Computed values

harmonic transition-state theory on optB88-vdW//rev-vdW-DF2 gives the decomposition of surface-bound PH2 to surface-bound PH and hydrogen adatom on Mo(110) (remark: the same calculation in rev-vdW-DF2 missed its lab check on barriers) a log10 of the forward rate constant in s⁻¹ at 200 °C of 13.0, a log10 of the forward rate constant in s⁻¹ at 300 °C of 13.0, a log10 of the forward rate constant in s⁻¹ at 400 °C of 13.0 and a base-10 logarithm of the per-site reverse rate constant in s⁻¹ at 300 °C and unit coverages of 4.1.

harmonic transition-state theory on rev-vdW-DF2 gives the dissociation of adsorbed CHNH into adsorbed CNH and H on Ni/Si-terminated NiSi(010) (b < a < c setting) (remark: this method missed its lab check on barriers) a log10 of the forward rate constant in s⁻¹ at 200 °C of 0.9, a log10 of the forward rate constant in s⁻¹ at 300 °C of 3.0, a log10 of the forward rate constant in s⁻¹ at 400 °C of 4.5 and a base-10 logarithm of the per-site reverse rate constant in s⁻¹ at 300 °C and unit coverages of 7.3.